{"formula": "2H-strontium nickelate", "case": "temperature: 300", "xc": "self-consistent phonons (a learned potential corrected by r2SCAN+U, on DFT's structure as the potential relaxed it when warm)", "σ (anharmonicity, no ZPM, 300 K, SCPH, r²SCAN+U-corrected potential)": 0.21}